Calculations on VMoSi2C4 (P3m1) with WC yield a volume of 11.2 Å³ per atom.